Computed values

PBEsol on r2SCAN geometries run on rhodium (Fm-3m, no. 225), V replacing Rh at the coherent twin interface with (111) twin plane (remark: not checked against measurements) finished: segregation energy at the site closest to the fault plane (negative = bound) = -0.074 eV, E_seg at the most stable site near the fault, negative for binding = -0.095 eV
rev-vdW-DF2 run on H2O adsorbed on Al-terminated RuAl(100) precovered with 20.5 O per nm², 1.07 nm² cell (remark: the surface itself rearranges; the layer has a lower arrangement that the search missed; may include a further rebuilding of the surface) finished: shortest O-Al distance (adsorbate O, surface Al) = 1.95 Å, maximum O-H bond length within the adsorbate = 1.03 Å
G0W0@r2SCAN + r2SCAN relaxation energies run on rhombohedral aluminum fluoride, As replacing F (AsF) (remark: an unsure finite-size correction; the host's gap may be too narrow; not converged with the cell's size; not checked against measurements) finished: ε(4+/3+) − Ev = 4.85 eV, ε(3+/2+) − Ev = 5.18 eV, ε(2+/1+) − Ev = 6.18 eV
DFT (r2SCAN) run on β-Ga2O3 (C2/m), Mn on Ga's site, in its lowest form at each charge (remark: not checked against measurements) finished: ε(1+/0) − Ev = 1.87 eV, pressure coefficient of the (+1/0) transition level relative to the valence band maximum = 26 meV/GPa, linear pressure coefficient of E_CBM − ε(+1/0) = 19 meV/GPa
harmonic transition-state theory on rev-vdW-DF2 run on the reaction Ru(acac)(CO)2* → Ru(CO)2* + acac* on Ru(10-11), acac: acetylacetonate (remark: this method missed its lab check on barriers) finished: decadic logarithm of the forward rate coefficient in s⁻¹ at 200 °C = -0.9, decadic logarithm of the forward rate coefficient in s⁻¹ at 300 °C = 1.4, decadic logarithm of the forward rate coefficient in s⁻¹ at 400 °C = 3.0, lg(k_rev/s⁻¹) at 300 °C, site-normalised, unit coverages = -2.3
B2GP-PLYP-D3(BJ)//ωB97X-D3(BJ) run on gas-phase ion-pair formation e⁻ + CMe2 → CMe⁺ + CH3⁻ + e⁻ (remark: not checked against measurements; a ground state's spin is unsure) finished: Eth (thermochemical, 0 K) = 11.98 eV
G0W0@r2SCAN + r2SCAN+rVV10 relaxation energies run on 2H-molybdenum disulfide (P63/mmc, no. 194), interstitial B atom (B(i)) (remark: a lower state may be missing; not converged with the cell's size; not checked against measurements) finished: ε(1+/1−) − Ev = 0.64 eV
DFT-LDA run on perovskite cell of 8 BaTiO3 units with 7 of its titanium atoms replaced by tin, one quasi-random cell, stress-free, space group Pm-3m, pseudocubic axes a ≤ b ≤ c (remark: the same calculation in PBEsol on the r2SCAN+rVV10 structure missed its lab check) finished: electronic contribution to the permittivity along a = 4.85, ε∞ along b = 4.85, high-frequency dielectric constant along c = 4.85
ωB97X-D3(BJ) run on gaseous ZrCp(NMe2)⁺, doublet, rearranged, cation of: (cyclopentadienyl)(dimethylamido)zirconium finished: stockholder (Hirshfeld) charge on Zr = 0.73 e, net Hirshfeld spin population at the Zr site = 0.88
r2SCAN+rVV10 run on OH-bearing a-Al2O3 + 7.2 HF(ads)/nm² in a rearranged geometry, 1.11 nm² supercell (remark: a rebuilt layer, which a real surface needn't reach; one patch of a glass that a learned potential made) finished: number of broken back bonds per cell = 7
transition-state theory on RPBE//r2SCAN+rVV10 run on otherwise adsorbate-free Ge(001)-(2×1), reaction Cl* + H* → HCl(g) (recombinative desorption) at neighbouring atoms of two dimers in one row (Ge-Cl and Sn-H), 2.56 nm² supercell (remark: r2SCAN+rVV10 missed its lab check on barriers; the products lie above the transition state) finished: log10[k(300 °C)/s⁻¹] = 4.9, log10[k(400 °C)/s⁻¹] = 6.1, log10[k(500 °C)/s⁻¹] = 7.0
HSE06 on r2SCAN geometries run on amorphous InGaZnO_x (In/Ga/Zn molar ratio 10/1/1), O atom (bonded to 3 In; 2.95 Å from the defect) at an O vacancy holding one H (charge +1; as H on metal; the missing O was bonded to 4 In; nearest metals In at 2.2 Å, In at 2.2 Å, In at 2.5 Å, In at 3.1 Å and Zn at 3.4 Å) (remark: such values missed their lab check; a learned potential made the glass) finished: ¹⁷O quadrupolar coupling constant C_Q = 4.79 MHz
DFT (r2SCAN) run on amorphous InGaZnO_x (In/Ga/Zn molar ratio 2/1/1), O atom (bonded to 1 In, 1 Ga and 1 Zn; 2.90 Å from the defect) at an O vacancy holding one H (charge +1; as H on metal; the missing O was bonded to 1 In and 2 Ga; nearest metals In at 1.9 Å, Ga at 2.4 Å, Ga at 2.7 Å, Zn at 3.2 Å and Zn at 3.3 Å) (remark: such values missed their lab check; a learned potential made the glass) finished: ¹⁷O quadrupolar coupling constant C_Q = 4.64 MHz, electric field gradient asymmetry parameter = 0.26
hybrid DFT (HSE06) run on interstitial H near the interface of amorphous Al2O3 on amorphous SiO2, 2.1 Å into the amorphous Al2O3 from interface 1, bonded to 1 O at charge +1, bonded to 2 Al at charge -1, Fermi level at the VBM of amorphous Al2O3, against H2 molecules (remark: one site in one model; not checked against measurements) finished: defect formation energy in charge state 0 = 2.56 eV
harmonic transition-state theory on optB88-vdW//rev-vdW-DF2 run on elementary step SiCl3OCH(CH2N(CH3)2)(CH3)* → dmap* + SiCl3* on NiSi(111) with Ni/Si termination, dmap: 1-dimethylamino-2-propoxide (remark: the same calculation in rev-vdW-DF2 missed its lab check on barriers; it probably has a faster way to split; only an estimate, as no saddle converged) finished: decadic logarithm of the forward rate coefficient in s⁻¹ at 200 °C = -0.1, decadic logarithm of the forward rate coefficient in s⁻¹ at 300 °C = 2.0, decadic logarithm of the forward rate coefficient in s⁻¹ at 400 °C = 3.5, lg(k_rev/s⁻¹) at 300 °C, site-normalised, unit coverages = -5.7, log10 of the reaction probability per incident gas molecule at 300 °C = -3.7
r2SCAN+rVV10 run on free-standing rutile (P42/mnm) TiO2(110) slab with 4 cation layers, 2×1 cell, with 1 × (O replaced by 2 F) on each face per 38 Å² cell (remark: not checked against measurements) finished: layer-averaged cation Bader charge (cation layer 1 from the surface, mean of top and bottom) = 2.35 e, layer-averaged cation Bader charge (cation layer 2 from the surface, mean of top and bottom) = 2.35 e
ωB97X-D3(BJ) run on gaseous Ga(NEtMe)2⁻, singlet, anion of: bis(ethylmethylamido)gallium finished: stockholder (Hirshfeld) charge on Ga = -0.07 e, least positive Hirshfeld charge on one ethylmethylamido ligand = -0.47 e, most positive Hirshfeld charge on one ethylmethylamido ligand = -0.46 e
r2SCAN+rVV10 run on B4 GaN with 4.17% cation deficiency and 4.17% nitrogen deficiency in the form of charge-compensating vacancies, zero stress, Ga46N46 supercell, homogeneous polarization switching via the layered hexagonal phase finished: half of the polarisation reversal 2P_s along the c-axis = 122.1 μC/cm², mean anion displacement relative to the cations = 1.240 Å, path-averaged dynamical charge of the anion = -2.93 e
HSE06 on r2SCAN geometries run on underdense amorphous InGaZnO4 of density 5.53 g/cm³, O vacancy (charge +1) (remark: not checked against measurements; a learned potential made the glass; such forms are almost never the stable ones; some sites may ionize in a larger cell) finished: σ of the entire EPR pattern (In, Ga and H hfs), avg. of 29 sites = 206.3 mT, minimum standard deviation of the full EPR spectrum due to In, Ga and H hyperfine coupling among 29 sites = 11.0 mT, standard deviation σ of the entire electron paramagnetic resonance spectrum due to indium, gallium and hydrogen hyperfine splittings, largest of 29 sites = 587.7 mT, 1σ spread over 29 sites in the rms width of the full EPR spectrum due to In, Ga and H hyperfine splittings = 160.8 mT
DFT (r2SCAN) run on amorphous InGaZnO_x (In/Ga/Zn molar ratio 1/3/2), O atom (neighbours Ga at 1.89 Å (which has 4 O), Zn at 1.97 Å (4 O), Ga at 2.01 Å (5 O), In at 2.23 Å (5 O); 3.13 Å from the defect) at an O vacancy (charge +2; the missing O was bonded to 2 In and 1 Zn; nearest metals In at 2.2 Å, In at 2.5 Å, Zn at 2.7 Å, Ga at 3.4 Å and Ga at 3.5 Å) (remark: not checked against measurements; a learned potential made the glass; includes a lasting rearrangement of the glass; without the cell's charged background, about 0.2 eV higher per unit of positive charge; with the core hole its sign may differ) finished: initial-state O 1s core-level binding energy shift relative to the O average in the defect-free film = 0.72 eV, initial-state chemical shift of the O 1s XPS binding energy from the same atom's defect-free value = 0.64 eV
HISS run on amorphous indium zinc oxide (2:1 In:Zn) with one O replaced by F, on the site of a host O formerly bound to In (2.10 Å), In (2.18 Å), In (2.26 Å) and In (2.26 Å) (remark: a learned potential made the glass; not checked against measurements; one site in one model) finished: O vacancy filling energy relative to ½F2 (q = 0 empty, q = +1 filled, EF at the CBM, negative if exothermic) = -4.91 eV, O vacancy filling energy relative to ½F2 (q = +2 empty, q = +1 filled, EF at the CBM, negative if exothermic) = -4.85 eV
a collision-limit estimate on ωB97M(2)//PBE0-D3(BJ) run on gas-phase reaction WO2I2 → WOI2 + O (remark: not checked against measurements) finished: maximum possible log10 k∞ at 200 °C, k∞ in s⁻¹ = -57.6, maximum possible log10 k∞ at 300 °C, k∞ in s⁻¹ = -44.4, maximum possible log10 k∞ at 400 °C, k∞ in s⁻¹ = -35.2
DFT (r2SCAN) run on amorphous In2O3 (a-In2O3), O atom (bonded to 3 In; 2.91 Å from the defect) at interstitial H (charge +1; as a hydroxyl; nearest metals In at 2.5 Å, In at 2.5 Å, In at 2.7 Å, In at 2.8 Å and In at 2.9 Å) (remark: not checked against measurements; a learned potential made the glass; without the cell's charged background, about 0.2 eV higher per unit of positive charge; with the core hole its sign may differ) finished: initial-state O 1s core-level binding energy shift relative to the O average in the defect-free film = -0.30 eV, initial-state chemical shift of the O 1s XPS binding energy from the same atom's defect-free value = 0.07 eV
LAK on r2SCAN geometries run on amorphous indium zinc oxide with an atomic In:Zn ratio of 1:2, Zn atom (neighbours O at 1.95, 1.96, 1.98 and 2.04 Å; nearest metal Zn at 2.74 Å; 3.92 Å from the defect) at an O vacancy holding one H (charge 0; as H on metal; the missing O was bonded to 4 Zn; nearest metals Zn at 1.7 Å, Zn at 1.8 Å, Zn at 2.3 Å, Zn at 3.2 Å and Zn at 3.4 Å) (remark: a learned potential made the glass; this form is never the stable one in HSE06) finished: spin-up minus spin-down s-electron count in the atomic PAW sphere = -0.002 electrons, p-orbital spin population in the atom's PAW sphere = 0.001 electrons, d-projected spin population within the atomic PAW sphere = 0.013 electrons
ωB97M-V//ωB97X-D3(BJ) run on gaseous SiH3(NCO), name: (isocyanato)silane (remark: not checked against measurements) finished: first vertical ionization energy = 11.10 eV, adiabatic ionisation potential (AIP) = 10.78 eV
transition-state theory with Eckart tunneling on ωB97M-V//ωB97X-D3(BJ) run on the gas-phase reaction Hf(CH3)2Cp2 + SiH3NHSiH3 → Hf(N(SiH3)2)(CH3)2Cp + CpH, second reactant: a molecular model of an imide bridge; surface modeled: silicon nitride (remark: not checked against measurements) finished: log10 of the per-collision reaction probability at 100 °C in the high-pressure limit = -24.9, log10 of the per-collision reaction probability at 200 °C in the high-pressure limit = -21.2, log10 of the per-collision reaction probability at 300 °C in the high-pressure limit = -18.7, log10 of the per-collision reaction probability at 400 °C in the high-pressure limit = -16.9
DFT (PBEsol) run on cubic diamond (carbon), substitutional Pt (PtC), q = -1, 3 unpaired spins (remark: its small supercell probably lowers the symmetry; from a small supercell, whose images affect the defect strongly) finished: onsite force constant Φii of the platinum atom along any direction = 44.1 eV/Å²
r2SCAN+rVV10 run on polar o-Hf0.5Zr0.5O2 with 3.12% of the cations replaced by Be and 1.56% of the O sites left vacant as compensation, (001) film with εxx = εyy = 0% in the film plane, one quasirandom Zr16Hf15BeO63 supercell, monodomain, index 1 for the long axis, index 3 for the polarization direction relative to fluorite finished: clamped-ion contribution to the piezoelectric constant e33 = 0.59 C/m², internal-relaxation part of the piezoelectric stress coefficient e33 = -1.95 C/m², clamped-ion C33 = 431 GPa
DFT (r2SCAN) run on P21/c monoclinic phase of Hf0.5Zr0.5O2 with Sr dopants at 6.25% of cation sites and charge-neutralizing O vacancies at 3.12% of sites, no applied stress, one SQS realization with cell contents Hf15Zr15Sr2O62 (remark: not checked against measurements) finished: minimum pseudocubic lattice parameter = 5.140 Å, pseudocubic lattice parameter bpc, with apc ≤ bpc ≤ cpc = 5.244 Å, largest pseudocubic lattice parameter = 5.324 Å
r2SCAN with HSE06 band edges run on β-silicon nitride (P63/m, no. 176), Zn replacing Si (ZnSi) finished: highest stable charge state = 0.00 e, lower limit of the stable charge states = -2 e
DD-PBE0 on HSE06 geometries run on diamond cubic Si (Fd-3m), In on Si's site, charge 0, spin 1/2, about Cs symmetry (remark: the cell is far too small for this state) finished: combined contribution of all indium atoms to the net spin magnetisation = 0.06 electrons, combined contribution of all silicon atoms to the net spin magnetisation = 0.94 electrons
optB88-vdW//rev-vdW-DF2 run on Ta(N(CH3)2)2(NH2) adsorbed on N-terminated ε-TaN(10-11) (remark: the same calculation in rev-vdW-DF2 missed its lab check) finished: ΔE_form (ref. Ta(s), CH4(g), NH3(g), H2(g)) = -0.64 eV